Calculations on the gas-phase dissociative ionization e⁻ + SnHMe3 → SnMe3 + H⁺ + 2 e⁻ with B2GP-PLYP-D3(BJ)//ωB97X-D3(BJ) (remark: not checked against measurements) yield a thermochemical threshold at 0 K of 16.74 eV.
Calculations on the gas-phase ion-pair formation e⁻ + SiH2Me → SiHMe⁺ + H⁻ + e⁻ with ωB97M-V//ωB97X-D3(BJ) (remark: not checked against measurements) yield a thermochemical threshold at 0 K of 10.29 eV.
Calculations on the gas-phase dissociative ionization e⁻ + tBuNH2 → tBu⁺ + NH2 + 2 e⁻ (parent molecule: tert-butylamine) with r2SCAN-D4//ωB97X-D3(BJ) yield a thermochemical threshold at 0 K of 9.97 eV.
With CCSD(T)//ωB97X-D3(BJ), we obtain for the gas-phase dissociative ionization e⁻ + Si(allyl)H3 → SiH3⁺ + allyl + 2 e⁻ (remark: not checked against measurements) a thermochemical threshold at 0 K of 11.16 eV.